Simulation summary

The reaction N(surface) + 3 HF(g) → 3 F(surface) + NH3(g) on (0001)-oriented β-Si<sub>3</sub>N<sub>4</sub> whose surface, originally holding 6.0 F and 6.0 NH per nm², has lost 0.7 N/nm² and gained 3 F for every N lost (1.50 nm² cell) was studied in rev-vdW-DF2//r²SCAN+rVV10 (remark: not checked against measurements; a rebuilt layer, which a real surface needn't reach), where its mean reaction energy (from zero up to this coverage) equals -2.29 eV.